[r²SCAN] FeGa₅U in P4/mmm: crystallographic density D_x = 8.65 g/cm³, energy above the lowest-energy combination of other phases = -16 meV per atom, atomization energy per atom = 3.79 eV atom⁻¹, DOS at the Fermi level = 0.46 per eV per atom
[r2SCAN+rVV10] La₂Sb₄Zn in P4̄m2: crystallographic density D_x = 6.93 g/cm³, energy above the lowest-energy combination of other phases = -45 meV per atom, atomization energy per atom = 3.99 eV atom⁻¹, DOS at the Fermi level = 0.37 per eV per atom
[r²SCAN] LiO₂Sm in Pnma: crystallographic density D_x = 6.61 g/cm³; vs experiment: LiO2Sm (δ, P21/c): density = 6.64 g/cm³ (powder, from unit cell)
[r²SCAN] antiperovskite Mn4N in Pm-3m: crystallographic density D_x = 6.19 g/cm³, energy above the lowest-energy combination of other phases = -18 meV per atom, atomization energy per atom = 3.85 eV atom⁻¹, DOS at the Fermi level = 0.44 per eV per atom; vs experiment: density = 6.789 g/cm³ (X-ray density)
[r²SCAN] As₂Sn₂Sr in R3̄m: crystallographic density D_x = 5.62 g/cm³, energy above the lowest-energy combination of other phases = -26 meV per atom, atomization energy per atom = 3.44 eV atom⁻¹, DOS at the Fermi level = 0.01 per eV per atom
[r2SCAN+U] Cu2Co9O11 in C2/m: crystallographic density D_x = 6.45 g/cm³
[r2SCAN+U] AgF₄Ni in P2/c: crystallographic density D_x = 5.26 g/cm³, energy above the lowest-energy combination of other phases = 43 meV per atom
[r2SCAN+U] OV in Pbcm: crystallographic density D_x = 5.57 g/cm³, energy above the lowest-energy combination of other phases = 34 meV per atom; vs experiment: OV (Fm-3m): density = 5.5 g/cm³
[r²SCAN] belloite (ClCuHO): crystallographic density D_x = 3.75 g/cm³, energy above the lowest-energy combination of other phases = -4 meV per atom, atomization energy per atom = 3.47 eV atom⁻¹; vs experiment: ClCuHO (hexagonal): density = 3.78 g/cm³
[r²SCAN] Al₉Hf₆Nb₂Ni₂ in P6̄m2: crystallographic density D_x = 8.45 g/cm³, atomization energy per atom = 5.36 eV atom⁻¹, DOS at the Fermi level = 0.64 per eV per atom
[r²SCAN] Zn2GaGe2As5 in C2: crystallographic density D_x = 5.29 g/cm³, energy above the lowest-energy combination of other phases = 10 meV per atom, atomization energy per atom = 3.05 eV atom⁻¹
[r2SCAN+rVV10] Li₂SnTe₂ in P3̄m1: crystallographic density D_x = 4.80 g/cm³, energy above the lowest-energy combination of other phases = 52 meV per atom, atomization energy per atom = 3.11 eV atom⁻¹
[r²SCAN] F₂MoNaO in C2/c: crystallographic density D_x = 4.59 g/cm³, atomization energy per atom = 4.53 eV atom⁻¹
[r2SCAN+rVV10] CrO₆Si₂Sr in P1̄: crystallographic density D_x = 3.64 g/cm³, energy above the lowest-energy combination of other phases = 31 meV per atom, atomization energy per atom = 6.20 eV atom⁻¹
[r²SCAN] CaCoO₂ in P2₁/m: crystallographic density D_x = 4.62 g/cm³, atomization energy per atom = 5.20 eV atom⁻¹
[r2SCAN+rVV10] Br₄Na₃Tl in Pmmm: crystallographic density D_x = 4.26 g/cm³, energy above the lowest-energy combination of other phases = 42 meV per atom, atomization energy per atom = 3.01 eV atom⁻¹